Relaxed structures from a DFT study of Ti substituting for Ru at the Σ9 (221)[1-10] symmetric tilt grain boundary in CsCl-type RuAl

They can include metastable forms and reference structures, such as a clean host or a free molecule. Learned potentials proposed many of the starting structures, and made any amorphous part.

A periodic cell (Al72Ru71Ti), relaxed in r2SCAN with the first 21 atoms held:
144
Lattice="6.328 6.328 0 -6.328 6.328 0 0 0 24.4298" pbc="T T T"
Al 0 2.816 0
Ru -2.109 4.213 0
Ru 2.109 4.213 0
Al -4.219 5.723 0
Al 0 5.723 0
Al 4.219 5.723 0
Al -2.109 9.144 0
Al 2.109 9.144 0
Ru 0 10.541 0
Ru -4.219 7.875 1.265
Ru 0 7.875 1.265
Ru 4.219 7.875 1.265
Al -2.109 6.27 1.67
Al 2.109 6.27 1.67
Al 0 12.598 1.67
Al -2.109 6.27 22.76
Al 2.109 6.27 22.76
Al 0 12.598 22.76
Ru -4.219 7.875 23.165
Ru 0 7.875 23.165
Ru 4.219 7.875 23.165
Ru -4.216 4.903 2.187
Ru 0.001 4.904 2.183
Ru 4.217 4.902 2.186
Al 0.002 9.95 2.64
Al -2.105 3.62 2.652
Al 2.107 3.62 2.652
Ru 0.001 2.112 2.941
Ru -2.114 8.445 2.938
Ru 2.118 8.446 2.939
Al -4.218 7.008 3.683
Al 0.001 7.008 3.669
Al 4.219 7.008 3.683
Ru 0 11.964 4.147
Ru -2.108 5.632 4.159
Ru 2.109 5.633 4.158
Al 0 4.172 4.632
Al -2.111 10.52 4.651
Al 2.111 10.52 4.651
Ru -2.108 2.813 5.091
Ru 2.109 2.813 5.091
Ru 0 9.144 5.071
Al -2.11 7.768 5.55
Al 0.001 1.431 5.575
Al 2.111 7.768 5.55
Ru -4.221 6.322 6.102
Ru 0 6.298 6.078
Ru 4.222 6.322 6.103
Al 0.001 11.211 6.606
Al -2.112 4.882 6.658
Al 2.113 4.882 6.658
Ru 0.001 3.51 7.117
Ru -2.095 9.837 7.154
Ru 2.096 9.838 7.155
Al 0.001 8.401 7.475
Al -2.093 2.12 7.571
Al 2.094 2.119 7.571
Ru -2.092 7.036 8.047
Ru 2.094 7.035 8.047
Ru 0 0.62 8.092
Al -4.143 5.66 8.518
Al 0 5.673 8.524
Al 4.144 5.658 8.519
Ru -2.071 4.223 9.264
Ru 2.07 4.223 9.265
Al -0.001 2.693 9.543
Al -2.277 8.993 9.58
Al 2.278 8.992 9.58
Ti 0.001 10.387 9.587
Ru -4.256 7.702 10.04
Ru 4.257 7.702 10.04
Ru 0 7.919 9.984
Al -2.104 6.386 10.526
Al 2.106 6.388 10.526
Al 0 0.125 10.665
Ru -4.313 4.766 10.911
Ru 0.006 4.769 10.948
Ru 4.312 4.766 10.911
Ru -0.001 2.141 12.238
Al -2.121 3.505 12.162
Al 2.122 3.503 12.184
Al -4.207 6.939 12.239
Al -0.001 6.935 12.173
Al 4.206 6.939 12.239
Ru -2.099 8.445 12.198
Ru 2.098 8.446 12.199
Al -0.001 9.863 12.583
Ru -4.185 4.809 13.486
Ru -0.002 4.788 13.487
Ru 4.186 4.81 13.487
Al 0 0.052 13.9
Al -2.099 6.402 13.888
Al 2.098 6.401 13.889
Ru -4.211 7.768 14.417
Ru 0 7.754 14.383
Ru 4.211 7.768 14.418
Al 0 2.708 14.878
Al -2.093 9.059 14.868
Al 2.093 9.059 14.869
Ru -2.099 4.219 15.159
Ru 2.098 4.22 15.16
Ru 0 10.562 15.236
Al -4.215 5.654 15.899
Al 0 5.657 15.903
Al 4.215 5.655 15.9
Ru 0.001 0.702 16.393
Ru -2.107 7.034 16.383
Ru 2.107 7.034 16.383
Al -2.11 2.147 16.868
Al 2.11 2.148 16.867
Al 0 8.472 16.857
Ru -0.001 3.523 17.316
Ru -2.11 9.847 17.316
Ru 2.11 9.847 17.316
Al -2.11 4.891 17.771
Al 2.11 4.891 17.771
Al 0 11.221 17.794
Ru -4.215 6.338 18.326
Ru 0 6.337 18.327
Ru 4.215 6.338 18.326
Al 0 1.453 18.884
Al -2.109 7.783 18.881
Al 2.109 7.782 18.881
Ru -2.108 2.824 19.343
Ru 2.108 2.824 19.342
Ru 0 9.147 19.343
Al 0 4.2 19.789
Al -2.109 10.526 19.788
Al 2.109 10.526 19.788
Ru -2.11 5.641 20.268
Ru 2.109 5.641 20.268
Ru -0.001 11.97 20.273
Al -4.218 7.015 20.75
Al 0 7.015 20.752
Al 4.218 7.015 20.75
Ru 0 2.121 21.496
Ru -2.11 8.448 21.493
Ru 2.109 8.448 21.493
Al -2.11 3.626 21.782
Al 2.109 3.626 21.781
Al 0 9.952 21.78
Ru -4.219 4.908 22.242
Ru 0 4.908 22.242
Ru 4.219 4.908 22.242

A periodic cell (Al72Ru71Ti), relaxed in r2SCAN with the first 21 atoms held:
144
Lattice="6.328 6.328 0 -6.328 6.328 0 0 0 24.4298" pbc="T T T"
Al 0 2.816 0
Ru -2.109 4.213 0
Ru 2.109 4.213 0
Al -4.219 5.723 0
Al 0 5.723 0
Al 4.219 5.723 0
Al -2.109 9.144 0
Al 2.109 9.144 0
Ru 0 10.541 0
Ru -4.219 7.875 1.265
Ru 0 7.875 1.265
Ru 4.219 7.875 1.265
Al -2.109 6.27 1.67
Al 2.109 6.27 1.67
Al 0 12.598 1.67
Al -2.109 6.27 22.76
Al 2.109 6.27 22.76
Al 0 12.598 22.76
Ru -4.219 7.875 23.165
Ru 0 7.875 23.165
Ru 4.219 7.875 23.165
Ru -4.218 4.901 2.182
Ru 0 4.904 2.184
Ru 4.219 4.904 2.184
Al -2.105 3.621 2.645
Al 2.11 3.621 2.647
Al -0.002 9.95 2.645
Ru 0.007 2.115 2.937
Ru -2.113 8.442 2.938
Ru 2.111 8.444 2.928
Al -4.218 7.003 3.672
Al -0.001 7.009 3.677
Al 4.221 7.008 3.677
Ru -2.107 5.632 4.16
Ru 2.11 5.632 4.151
Ru -0.001 11.96 4.16
Al 0.003 4.184 4.636
Al -2.111 10.513 4.637
Al 2.109 10.515 4.627
Ru -2.106 2.815 5.081
Ru 2.11 2.804 5.082
Ru -0.003 9.143 5.08
Al 2.109 7.77 5.528
Al -0.002 1.438 5.557
Al -2.106 7.766 5.557
Ru -4.218 6.322 6.089
Ru 0 6.312 6.096
Ru 4.219 6.313 6.096
Al 2.11 4.849 6.632
Al -2.113 4.881 6.661
Al 0.004 11.209 6.659
Ru -0.006 3.505 7.117
Ru -2.102 9.833 7.117
Ru 2.11 9.833 7.093
Al -2.107 2.112 7.542
Al -0.001 8.44 7.541
Al 2.11 2.129 7.566
Ru 2.11 6.964 8.001
Ru 0.007 0.686 8.052
Ru -2.115 7.015 8.052
Al -4.218 5.634 8.5
Al -0.009 5.64 8.537
Al 4.227 5.639 8.537
Ru 2.109 4.214 9.238
Ru -2.2 4.213 9.345
Ru 0.091 10.541 9.342
Al 2.109 8.927 9.412
Al 0.005 2.721 9.561
Al -2.115 9.049 9.562
Ru -4.219 7.711 10.025
Ru 0.017 7.76 10.007
Ru 4.201 7.76 10.008
Al -0.047 0.116 10.521
Al 2.11 6.346 10.523
Al -2.063 6.441 10.524
Ru -0.054 4.788 10.957
Ru 4.28 4.788 10.957
Ti -4.223 4.569 11.065
Al 2.11 3.53 11.97
Ru -0.001 2.126 12.218
Al -0.002 6.947 12.202
Al 4.218 6.946 12.202
Al -4.22 7.039 12.242
Ru -2.111 8.454 12.218
Ru 2.109 8.478 12.16
Al -2.057 3.499 12.653
Al -0.053 9.823 12.657
Ru -4.219 4.878 13.422
Ru 0.091 4.803 13.484
Ru 4.126 4.803 13.484
Al -0.018 0.043 13.89
Al -2.093 6.37 13.89
Al 2.108 6.433 13.903
Ru -4.219 7.766 14.443
Ru 0.007 7.76 14.396
Ru 4.21 7.761 14.396
Al -0.02 2.722 14.874
Al -2.091 9.05 14.874
Al 2.108 9.099 14.86
Ru -2.087 4.232 15.24
Ru 2.109 4.216 15.157
Ru -0.024 10.56 15.24
Al -4.219 5.639 15.892
Al 0 5.657 15.909
Al 4.218 5.657 15.909
Ru 0.001 0.704 16.389
Ru -2.111 7.031 16.389
Ru 2.109 7.044 16.379
Al -2.109 2.145 16.865
Al 2.109 2.148 16.883
Al -0.001 8.473 16.865
Ru 0.003 3.523 17.326
Ru 2.109 9.848 17.316
Ru -2.114 9.851 17.326
Al -2.11 4.896 17.793
Al 2.109 4.898 17.774
Al 0.001 11.224 17.793
Ru -4.219 6.339 18.328
Ru 0.003 6.34 18.333
Ru 4.215 6.339 18.333
Al 0 1.453 18.884
Al -2.11 7.781 18.884
Al 2.109 7.784 18.879
Ru -2.108 2.821 19.348
Ru 2.109 2.827 19.349
Ru -0.002 9.149 19.348
Al -0.001 4.2 19.793
Al -2.109 10.527 19.793
Al 2.109 10.526 19.789
Ru -2.111 5.642 20.274
Ru 2.108 5.642 20.271
Ru 0 11.97 20.274
Al -4.219 7.015 20.751
Al -0.001 7.015 20.755
Al 4.219 7.015 20.754
Ru 0.001 2.121 21.496
Ru -2.111 8.449 21.496
Ru 2.11 8.448 21.494
Al -2.11 3.625 21.783
Al 2.109 3.627 21.786
Al 0 9.952 21.784
Ru -4.219 4.907 22.243
Ru 0 4.907 22.244
Ru 4.219 4.907 22.244

A periodic cell (Al72Ru71Ti), relaxed in r2SCAN with the first 21 atoms held:
144
Lattice="6.328 6.328 0 -6.328 6.328 0 0 0 24.4298" pbc="T T T"
Al 0 2.816 0
Ru -2.109 4.213 0
Ru 2.109 4.213 0
Al -4.219 5.723 0
Al 0 5.723 0
Al 4.219 5.723 0
Al -2.109 9.144 0
Al 2.109 9.144 0
Ru 0 10.541 0
Ru -4.219 7.875 1.265
Ru 0 7.875 1.265
Ru 4.219 7.875 1.265
Al -2.109 6.27 1.67
Al 2.109 6.27 1.67
Al 0 12.598 1.67
Al -2.109 6.27 22.76
Al 2.109 6.27 22.76
Al 0 12.598 22.76
Ru -4.219 7.875 23.165
Ru 0 7.875 23.165
Ru 4.219 7.875 23.165
Ru -4.218 4.912 2.185
Ru 0.001 4.904 2.183
Ru 4.219 4.913 2.185
Al -2.11 3.627 2.648
Al 2.112 3.626 2.649
Al 0.001 9.963 2.626
Ru 0.001 2.123 2.928
Ru -2.107 8.45 2.928
Ru 2.111 8.45 2.929
Al -4.217 7.02 3.686
Al 0.001 7.008 3.673
Al 4.218 7.02 3.686
Ru 0 11.976 4.148
Ru -2.111 5.645 4.154
Ru 2.111 5.645 4.154
Al 0 4.199 4.639
Al -2.113 10.538 4.635
Al 2.113 10.539 4.636
Ru 0 9.157 5.042
Ru -2.11 2.832 5.087
Ru 2.11 2.832 5.087
Al 0 1.455 5.549
Al -2.109 7.777 5.554
Al 2.11 7.777 5.554
Ru -4.221 6.343 6.11
Ru 0.001 6.333 6.092
Ru 4.222 6.343 6.11
Al 0.001 11.209 6.617
Al -2.102 4.919 6.652
Al 2.103 4.92 6.652
Ru 0.001 3.525 7.111
Ru -2.116 9.857 7.1
Ru 2.117 9.856 7.1
Al 0 8.47 7.441
Al -2.093 2.137 7.565
Al 2.094 2.137 7.565
Ru 0 0.663 8.044
Ru -2.067 7.078 8.109
Ru 2.066 7.078 8.111
Al -4.173 5.643 8.54
Al 4.172 5.643 8.54
Al -0.001 5.696 8.523
Ru -2.027 4.255 9.226
Ru 2.027 4.255 9.227
Ru -0.001 10.375 9.249
Al -0.001 2.671 9.54
Al -2.337 9.133 9.508
Al 2.337 9.134 9.508
Ru -4.25 7.723 10.042
Ru 4.25 7.723 10.042
Ti 0.001 8.205 10.181
Al 0 0.013 10.548
Al -2.152 6.342 10.568
Al 2.153 6.343 10.569
Ru 0.004 4.745 10.938
Ru -4.278 4.773 10.969
Ru 4.28 4.772 10.968
Al -2.147 3.48 12.065
Al 2.147 3.479 12.073
Ru -0.001 2.122 12.233
Al -4.224 6.928 12.235
Al 4.223 6.928 12.234
Ru -2.026 8.404 12.153
Ru 2.025 8.404 12.155
Al -0.001 6.78 12.252
Al 0 9.883 12.662
Ru 0 4.695 13.521
Ru -4.156 4.781 13.49
Ru 4.157 4.782 13.489
Al 0 0.014 13.908
Al -2.101 6.374 13.91
Al 2.101 6.374 13.91
Ru -4.21 7.733 14.424
Ru 0 7.733 14.396
Ru 4.21 7.732 14.425
Al 0 2.649 14.902
Al -2.09 9.036 14.874
Al 2.09 9.035 14.875
Ru -2.097 4.18 15.168
Ru 2.096 4.18 15.167
Ru 0.001 10.539 15.245
Al -4.213 5.628 15.91
Al 0 5.634 15.91
Al 4.213 5.627 15.909
Ru 0 0.668 16.405
Ru -2.108 7.011 16.389
Ru 2.108 7.011 16.389
Al -2.111 2.122 16.881
Al 2.111 2.122 16.88
Al 0 8.448 16.866
Ru 0 3.502 17.326
Ru -2.111 9.824 17.321
Ru 2.11 9.825 17.322
Al -2.112 4.87 17.778
Al 2.111 4.87 17.778
Al 0 11.197 17.805
Ru -4.217 6.318 18.334
Ru -0.001 6.317 18.334
Ru 4.218 6.318 18.334
Al 0 1.438 18.891
Al -2.111 7.766 18.886
Al 2.111 7.766 18.885
Ru 0 9.13 19.349
Ru -2.107 2.81 19.351
Ru 2.108 2.81 19.351
Al 0 4.185 19.796
Al -2.108 10.512 19.793
Al 2.108 10.511 19.793
Ru -2.11 5.63 20.272
Ru 2.11 5.629 20.271
Ru 0 11.958 20.279
Al -4.218 7.005 20.755
Al 0 7.003 20.757
Al 4.218 7.004 20.755
Ru 0 2.115 21.499
Ru -2.11 8.442 21.496
Ru 2.11 8.442 21.495
Al -2.11 3.621 21.785
Al 2.11 3.621 21.785
Al 0 9.947 21.783
Ru -4.218 4.902 22.246
Ru 0 4.902 22.246
Ru 4.219 4.902 22.246

A periodic cell (Al72Ru71Ti), relaxed in r2SCAN with the first 21 atoms held:
144
Lattice="6.328 6.328 0 -6.328 6.328 0 0 0 24.4298" pbc="T T T"
Al 0 2.816 0
Ru -2.109 4.213 0
Ru 2.109 4.213 0
Al -4.219 5.723 0
Al 0 5.723 0
Al 4.219 5.723 0
Al -2.109 9.144 0
Al 2.109 9.144 0
Ru 0 10.541 0
Ru -4.219 7.875 1.265
Ru 0 7.875 1.265
Ru 4.219 7.875 1.265
Al -2.109 6.27 1.67
Al 2.109 6.27 1.67
Al 0 12.598 1.67
Al -2.109 6.27 22.76
Al 2.109 6.27 22.76
Al 0 12.598 22.76
Ru -4.219 7.875 23.165
Ru 0 7.875 23.165
Ru 4.219 7.875 23.165
Ru -4.218 4.899 2.172
Ru -0.001 4.898 2.181
Ru 4.22 4.897 2.181
Al -2.108 3.619 2.639
Al 2.11 3.617 2.64
Al 0.001 9.947 2.64
Ru 0.004 2.111 2.93
Ru -2.11 8.439 2.93
Ru 2.111 8.436 2.924
Al -4.218 6.991 3.675
Al -0.002 6.996 3.672
Al 4.221 6.995 3.671
Ru 2.11 5.619 4.144
Ru -2.11 5.624 4.152
Ru 0 11.952 4.152
Al 0 4.177 4.636
Al -2.11 10.505 4.636
Al 2.109 10.513 4.595
Ru -2.109 2.801 5.07
Ru 2.109 2.792 5.07
Ru -0.001 9.129 5.07
Al 0.001 1.426 5.544
Al 2.109 7.749 5.515
Al -2.111 7.755 5.544
Ru -4.218 6.299 6.101
Ru -0.007 6.307 6.093
Ru 4.226 6.307 6.093
Al 2.11 4.843 6.617
Al -2.096 4.862 6.648
Al -0.013 11.19 6.647
Ru 2.11 9.835 7.027
Ru -0.001 3.479 7.106
Ru -2.107 9.807 7.106
Al -2.105 2.107 7.538
Al -4.218 8.419 7.544
Al -0.004 8.436 7.538
Ru 0.005 0.663 8.047
Ru -2.114 6.991 8.046
Ru 2.109 6.969 7.991
Al 0 5.615 8.522
Al 4.217 5.616 8.521
Al -4.219 5.588 8.553
Ru 2.109 4.139 9.172
Ru -2.114 4.169 9.257
Al 2.108 9.037 9.308
Ru 0.002 10.499 9.258
Al -0.015 2.671 9.566
Al -2.097 8.999 9.566
Ru -4.219 7.723 10.027
Ru 0.093 7.743 10.047
Ru 4.122 7.743 10.049
Al 2.109 6.235 10.423
Al -0.003 0.03 10.523
Al -2.106 6.356 10.523
Ru -0.012 4.761 10.933
Ru 4.234 4.76 10.932
Ru -4.219 4.542 11.016
Al 2.109 3.456 12.019
Ti 2.113 8.615 11.967
Ru -0.008 2.101 12.21
Al -4.22 6.892 12.222
Al -0.089 6.876 12.21
Al 4.309 6.874 12.21
Ru -2.103 8.427 12.209
Al -1.956 3.688 12.556
Al -0.153 10.012 12.55
Ru -4.22 4.805 13.542
Ru 0.126 4.812 13.498
Ru 4.094 4.81 13.498
Al -0.018 0.073 13.934
Al -2.091 6.401 13.934
Al 2.11 6.419 13.987
Ru -4.219 7.786 14.412
Ru 0.044 7.816 14.356
Ru 4.176 7.817 14.355
Al -0.019 2.739 14.865
Al -2.089 9.065 14.865
Al 2.11 9.099 14.962
Ru 2.11 4.207 15.23
Ru -2.103 4.26 15.236
Ru -0.006 10.587 15.234
Al -4.219 5.694 15.94
Al -0.002 5.684 15.904
Al 4.221 5.684 15.904
Ru -0.01 0.738 16.399
Ru -2.099 7.066 16.399
Ru 2.109 7.053 16.413
Al -2.116 2.168 16.868
Al 2.11 2.151 16.887
Al 0.006 8.496 16.868
Ru -0.002 3.538 17.33
Ru -2.107 9.866 17.33
Ru 2.109 9.876 17.352
Al -2.106 4.92 17.799
Al 2.11 4.903 17.797
Al -0.002 11.248 17.798
Ru -4.218 6.356 18.349
Ru 0.001 6.356 18.334
Ru 4.218 6.356 18.333
Al 0.001 1.468 18.895
Al -2.11 7.796 18.895
Al 2.11 7.798 18.9
Ru -2.107 2.836 19.353
Ru 2.109 2.837 19.36
Ru -0.002 9.164 19.353
Al -0.001 4.214 19.794
Al -2.109 10.542 19.794
Al 2.109 10.539 19.808
Ru -2.11 5.652 20.28
Ru 2.108 5.65 20.279
Ru 0 11.98 20.281
Al -4.219 7.023 20.762
Al -0.002 7.023 20.755
Al 4.219 7.023 20.755
Ru 0 2.129 21.505
Ru -2.109 8.457 21.505
Ru 2.11 8.453 21.503
Al -2.11 3.63 21.788
Al 2.109 3.632 21.792
Al 0.001 9.958 21.788
Ru -4.218 4.911 22.248
Ru 0 4.912 22.245
Ru 4.219 4.912 22.245

A slab (Al72Ru71Ti, net moment 4.3 μB), relaxed in r2SCAN with the first 21 atoms held:
144
Lattice="6.328 6.328 0 -6.328 6.328 0 0 0 36.23" pbc="T T F"
Al -2.109 6.254 15.664
Al 2.109 6.254 15.664
Al 0 12.582 15.664
Ru -4.219 7.867 16.067
Ru 0 7.867 16.067
Ru 4.219 7.867 16.067
Ru -2.109 4.2 17.331
Ru 2.109 4.2 17.331
Al -4.219 5.71 17.33
Al 0 5.71 17.33
Al 4.219 5.71 17.33
Ru 0 10.528 17.331
Al 0 2.807 17.37
Al -2.109 9.135 17.37
Al 2.109 9.135 17.37
Ru -4.219 7.859 18.601
Ru 0 7.859 18.601
Ru 4.219 7.859 18.601
Al -2.109 6.256 18.995
Al 2.109 6.256 18.995
Al 0 12.584 18.995
Ru 0.113 4.926 6.454
Ru 4.105 4.926 6.456
Ti -4.22 4.978 6.47
Al -1.944 6.445 6.802
Al 6.163 6.446 6.802
Al 2.108 6.469 6.765
Ru -4.219 7.495 7.178
Ru 0.042 7.766 7.263
Ru 4.176 7.763 7.263
Al -0.014 2.724 7.749
Al -2.099 9.052 7.75
Al 2.109 9.017 7.87
Ru -2.236 4.238 7.964
Ru 2.108 4.219 8.029
Ru 0.124 10.565 7.962
Al -0.023 5.653 8.794
Al 4.24 5.653 8.795
Al -4.22 5.654 8.942
Ru 0.002 0.685 9.257
Ru -2.113 7.013 9.257
Ru 2.109 6.988 9.288
Al -2.107 2.11 9.744
Al -4.219 8.433 9.705
Al -0.003 8.437 9.745
Ru 0.007 3.5 10.193
Ru -2.117 9.827 10.194
Ru 2.109 9.819 10.229
Al -2.109 4.878 10.667
Al 2.109 4.869 10.675
Al -0.001 11.206 10.667
Ru 0 6.313 11.216
Ru 4.218 6.313 11.216
Ru -4.219 6.332 11.263
Al -0.007 1.434 11.76
Al -2.103 7.761 11.761
Al 2.109 7.757 11.778
Ru -2.104 2.813 12.234
Ru 2.109 2.807 12.226
Ru -0.006 9.141 12.234
Al 0.001 4.182 12.682
Al -2.112 10.51 12.682
Al 2.109 10.504 12.696
Ru -2.11 5.631 13.166
Ru 2.108 5.628 13.171
Ru -0.001 11.959 13.166
Al -0.002 7.007 13.642
Al 4.219 7.007 13.642
Al -4.219 7.013 13.664
Ru 0.004 2.109 14.396
Ru -2.112 8.437 14.396
Ru 2.11 8.434 14.402
Al -2.107 3.612 14.675
Al 2.11 3.611 14.669
Al -0.001 9.94 14.675
Ru -4.218 4.894 15.144
Ru 0.001 4.897 15.139
Ru 4.218 4.897 15.14
Ru -4.219 4.89 19.518
Ru 0 4.89 19.518
Ru 4.218 4.89 19.518
Al -2.11 3.607 19.982
Al 2.109 3.607 19.982
Al 0 9.935 19.982
Ru -0.001 2.097 20.279
Ru -2.11 8.425 20.279
Ru 2.109 8.425 20.279
Al -4.219 6.988 21.029
Al -0.001 6.988 21.029
Al 4.218 6.988 21.029
Ru -2.11 5.624 21.489
Ru 2.108 5.624 21.489
Ru -0.001 11.952 21.489
Al -0.001 4.188 21.976
Al -2.11 10.516 21.975
Al 2.109 10.516 21.975
Ru -2.11 2.798 22.42
Ru 2.109 2.798 22.42
Ru 0 9.126 22.42
Al 0 1.427 22.899
Al -2.11 7.755 22.899
Al 2.109 7.755 22.899
Ru -4.219 6.321 23.477
Ru -0.001 6.321 23.477
Ru 4.218 6.321 23.477
Al -2.11 4.882 23.955
Al 2.109 4.882 23.955
Al 0 11.21 23.955
Ru 0 3.507 24.443
Ru -2.11 9.835 24.443
Ru 2.109 9.834 24.443
Al -2.109 2.123 24.914
Al 2.109 2.122 24.914
Al 0 8.45 24.914
Ru 0 0.68 25.411
Ru -2.109 7.008 25.411
Ru 2.109 7.008 25.411
Al -4.219 5.586 25.973
Al 0 5.586 25.973
Al 4.218 5.586 25.973
Ru -2.11 4.217 26.448
Ru 2.109 4.217 26.448
Ru -0.001 10.545 26.448
Al -0.001 2.788 26.904
Al -2.11 9.116 26.904
Al 2.109 9.116 26.904
Ru -4.219 7.711 27.359
Ru -0.001 7.711 27.359
Ru 4.218 7.711 27.359
Al -0.001 0 27.902
Al -2.11 6.328 27.902
Al 2.108 6.328 27.902
Ru -4.22 4.895 28.494
Ru -0.001 4.895 28.494
Ru 4.218 4.895 28.494
Al -2.11 3.473 28.87
Al 2.109 3.473 28.87
Al 0 9.801 28.87
Ru 0 2.109 29.372
Ru -2.109 8.437 29.372
Ru 2.109 8.437 29.372
Al -4.219 7.091 29.735
Al -0.001 7.091 29.735
Al 4.218 7.091 29.735

A slab (Al72Ru71Ti, net moment 3.5 μB), relaxed in r2SCAN with the first 21 atoms held:
144
Lattice="6.328 6.328 0 -6.328 6.328 0 0 0 36.23" pbc="T T F"
Al -2.109 6.254 15.664
Al 2.109 6.254 15.664
Al 0 12.582 15.664
Ru -4.219 7.867 16.067
Ru 0 7.867 16.067
Ru 4.219 7.867 16.067
Ru -2.109 4.2 17.331
Ru 2.109 4.2 17.331
Al -4.219 5.71 17.33
Al 0 5.71 17.33
Al 4.219 5.71 17.33
Ru 0 10.528 17.331
Al 0 2.807 17.37
Al -2.109 9.135 17.37
Al 2.109 9.135 17.37
Ru -4.219 7.859 18.601
Ru 0 7.859 18.601
Ru 4.219 7.859 18.601
Al -2.109 6.256 18.995
Al 2.109 6.256 18.995
Al 0 12.584 18.995
Ru -4.51 4.894 6.448
Ru 4.508 4.896 6.448
Al -0.001 0.291 6.521
Ru -0.002 5.006 6.496
Al -2.246 6.349 6.83
Al 2.242 6.349 6.83
Ru -0.001 7.698 7.244
Ru -4.261 7.721 7.272
Ru 4.258 7.72 7.272
Al -2.211 9.049 7.722
Al 2.209 9.049 7.722
Al -0.001 2.747 7.801
Ti -0.001 10.598 7.804
Ru -2.048 4.201 8.094
Ru 2.046 4.201 8.093
Al -4.132 5.656 8.783
Al 4.13 5.655 8.783
Al -0.001 5.667 8.863
Ru -0.001 0.618 9.217
Ru -2.101 7.046 9.278
Ru 2.099 7.046 9.278
Al -2.092 2.105 9.744
Al 2.091 2.105 9.744
Al -0.001 8.419 9.741
Ru -0.001 3.503 10.235
Ru -2.102 9.831 10.182
Ru 2.1 9.832 10.182
Al -2.109 4.888 10.671
Al 2.108 4.888 10.671
Al -0.001 11.221 10.724
Ru -4.217 6.314 11.209
Ru 0 6.324 11.244
Ru 4.216 6.314 11.208
Al 0 1.411 11.741
Al -2.114 7.762 11.776
Al 2.113 7.762 11.776
Ru -2.101 2.81 12.234
Ru 2.1 2.811 12.234
Ru -0.001 9.137 12.228
Al -0.001 4.179 12.698
Al -2.11 10.512 12.68
Al 2.108 10.512 12.68
Ru -2.109 5.628 13.169
Ru 2.106 5.628 13.17
Ru -0.001 11.959 13.179
Al -4.218 7.004 13.637
Al 4.217 7.004 13.637
Al -0.001 7.011 13.656
Ru 0 2.103 14.393
Ru -2.118 8.437 14.395
Ru 2.118 8.437 14.395
Al -2.105 3.612 14.676
Al 2.106 3.612 14.675
Al 0 9.935 14.672
Ru -4.218 4.895 15.139
Ru 0 4.896 15.145
Ru 4.218 4.895 15.139
Ru -4.218 4.891 19.519
Ru 0 4.891 19.519
Ru 4.219 4.891 19.518
Al -2.109 3.608 19.982
Al 2.11 3.608 19.982
Al 0 9.936 19.982
Ru 0 2.098 20.28
Ru -2.109 8.426 20.279
Ru 2.109 8.426 20.279
Al -4.219 6.989 21.03
Al 0 6.989 21.03
Al 4.218 6.989 21.03
Ru -2.11 5.624 21.49
Ru 2.109 5.624 21.49
Ru -0.001 11.952 21.489
Al 0 4.188 21.976
Al -2.109 10.516 21.976
Al 2.109 10.516 21.976
Ru -2.109 2.798 22.42
Ru 2.11 2.798 22.42
Ru 0 9.126 22.42
Al 0 1.428 22.899
Al -2.109 7.755 22.899
Al 2.109 7.755 22.899
Ru -4.219 6.322 23.477
Ru 0 6.322 23.477
Ru 4.218 6.322 23.477
Al -2.109 4.882 23.955
Al 2.109 4.882 23.955
Al 0 11.21 23.955
Ru 0 3.507 24.444
Ru -2.109 9.835 24.444
Ru 2.11 9.835 24.444
Al -2.109 2.123 24.914
Al 2.11 2.123 24.914
Al 0.001 8.451 24.914
Ru 0.001 0.68 25.411
Ru -2.108 7.008 25.411
Ru 2.11 7.008 25.411
Al -4.218 5.586 25.973
Al 0 5.586 25.973
Al 4.219 5.586 25.973
Ru -2.109 4.217 26.448
Ru 2.109 4.217 26.448
Ru 0 10.545 26.448
Al 0 2.788 26.904
Al -2.109 9.116 26.904
Al 2.109 9.116 26.904
Ru -4.219 7.711 27.359
Ru 0 7.711 27.359
Ru 4.219 7.711 27.359
Al 0 0.001 27.902
Al -2.109 6.329 27.902
Al 2.109 6.329 27.902
Ru -4.219 4.895 28.494
Ru 0 4.895 28.494
Ru 4.218 4.895 28.494
Al -2.109 3.473 28.871
Al 2.11 3.473 28.871
Al 0 9.801 28.871
Ru 0.001 2.109 29.372
Ru -2.109 8.437 29.372
Ru 2.11 8.437 29.372
Al -4.219 7.091 29.735
Al 0 7.091 29.735
Al 4.218 7.091 29.735
